Calculated properties

When the (110) surface of Ru3Ta5 in No. 123 (d_slab = 6.7 Å) is calculated with HSE06 hybrid DFT (remark: doubtful: it includes the strain energy of another functional's geometry), the γ_surf is 2.66 J m-2.

We ran HSE06 hybrid DFT on the (110) surface of Cu2HfSc3 in No. 99 (d_slab = 4.5 Å) (remark: doubtful: it includes the strain energy of another functional's geometry) and found that its γ_surf is 1.27 J m-2.

We ran DFT (PBEsol) on the (101) surface of CaIrTa in No. 129 (d_slab = 15.0 Å) and found that its γ_surf is 1.66 J m-2.

When the (001) surface of Sc3SiSe in P21/m (15.1 Å film) is calculated with HSE12 (remark: doubtful: it includes the strain energy of another functional's geometry), the γ_surf is 0.81 J m-2.

When the (10-10) surface of ScAg3Zn2 in P63/mmc (7.7 Å film) is calculated with r2SCAN meta-GGA, the γ_surf is 1.21 J m-2.

We ran r2SCAN meta-GGA on the (11-20) surface of AsAuSr in No. 194 (d_slab = 6.7 Å) and found that its γ_surf is 0.85 J m-2.

We ran DFT (PBEsol) on the (111) surface of L12 Ni3Pt (d_slab = 4.2 Å) and found that its γ_surf is 2.11 J m-2.

We ran r2SCAN meta-GGA on the (11-20) surface of AgBiSn in No. 166 (d_slab = 4.5 Å) and found that its γ_surf is 0.49 J m-2.